Calculated properties

## low-density a-InGaZnO4 (ρ = 5.24 g/cm³), O atom (bonded to 3 Ga; 3.80 Å from the defect) at an O vacancy holding one H (charge +1; as H on metal; the missing O was bonded to 2 In and 1 Ga; nearest metals In at 2.0 Å, Ga at 2.0 Å, In at 2.1 Å, Ga at 3.0 Å and In at 3.5 Å)
LAK on r2SCAN geometries results
remark: such values missed their lab check; a learned potential made the glass
C_Q(¹⁷O): 4.50 MHz